With r2SCAN+DMFT at 600 K, we obtain for V₃SrO₈ (space group No. 12) a DMFT magnetic-ion character of the band-edge states (lesser of the two edge values, 0 if there is no gap or a broad band defines it) of 73 %.